Simulation summary

compound, case, functional, remark, result
Mg substituting for Hf in a stack of amorphous HfO2 sandwiched between TiN(001) electrodes, "2.4 Å from the terminating plane of the electrode at interface 1, local bonding 1 N + 5 O, density per area 8.6×10¹³ cm⁻²", HSE06, one site in one model; a hybrid's energy for a metal is a doubtful reference; not checked against measurements, formation energy at the electrode's Fermi level against hcp Mg and hcp Hf 0.71 eV
oxygen vacancy in TiN(001)/a-SiO2/TiN(001) stack (+1.7 O/nm²), "site in the amorphous SiO2 film with 2 Si bonds, 6.2 Å from the electrode's outermost plane at interface 2, 8.6×10¹³ cm⁻²", LAK, one site in one model; not checked against measurements, "defect formation energy at the electrode Fermi level, referenced to O2 molecules 5.63 eV; E(O in the electrode on an inner N site, that N displaced towards or into the interface) − E(O at this site) 3.43 eV; energy cost of moving oxygen from this site into an existing nitrogen vacancy in the electrode (negative when favourable) 1.11 eV; energy change on moving this site's O atom to the closer interface (negative if energetically favorable) 1.30 eV"
Mg occupying one Hf site in a monoclinic HfO2(010) stack with Mo(110) top and bottom electrodes and extra O at an areal density of 5.6 nm⁻², "in the m-HfO2 dielectric, 10.6 Å from the terminating plane of the electrode at interface 2, first shell of 7 O, density per area 9.4×10¹³ cm⁻²", LAK, one site in one model; includes a wider rearrangement of the stack; a lone defect's would differ; not checked against measurements, formation energy at the electrode's Fermi level against hcp Mg and hcp Hf 2.23 eV